Simulation summary

[GGA-PBEsol] Cd2SiGeP2As2 (No. 1): CdSiPAs–CdGePAs mixing energy (Cc endmembers as reference) = -0.175 meV/atom